Simulation summary

* a free-standing (010) film of 6 cation layers cut from monoclinic (P21/c) HfO2, at -3% biaxial strain, bare: one-shot HSE06 on r²SCAN+rVV10 orbitals and geometries (remark: not checked against measurements; the k-mesh can miss a band edge) average bulk-based EA of the two surfaces 3.30 eV